Computed values

Compound  Space group  lab value  Theory  Remark  Result
SnO2  P6222  SnO2 (tetragonal): band gap 3.6 eV (bulk value)  PBEsol  -  calculated E_gap 1.80 eV
CSi13  R3  -  PBEsol  -  hole conductivity effective mass (directional harmonic mean) 0.302 m₀; arithmetic mean of the Voigt and Reuss shear moduli 68.29 GPa; Young's modulus (Voigt–Reuss–Hill average) 168.0 GPa; elastic constant C11 202.5 GPa; elastic constant C12 57.53 GPa
VNb2N3  C2/m  -  SevenNet-l3i5 (machine-learned potential)  -  formation energy -0.93 eV per atom
CaTe  P63/mmc  -  MACE-MPA-0 (machine-learned potential)  -  arithmetic mean of the Voigt and Reuss shear moduli 7.22 GPa; Young's modulus (Voigt–Reuss–Hill average) 19.98 GPa; VRH Poisson's ratio 0.383
Pb4SnSe5  R-3m  -  PBE  -  unit cell dimension a 4.374 Å; unit cell dimension c 53.59 Å; mass density 7.532 g cm⁻³; mean NN distance 3.086 Å
Hf2NbN3  I4/mmm  -  r2SCAN  -  unit cell dimension a 3.166 Å; unit cell dimension c 13.50 Å; mass density 12.07 g cm⁻³; mean NN distance 2.198 Å
GeSSe  P3m1  -  PBE+D3(BJ)  -  bulk modulus B0 40 GPa
2H-AgCoO2  -  -  HSE06  doubtful: the step to a band edge, which was taken from another method's bands, may not hold here  calculated lowest direct bandgap 3.087 eV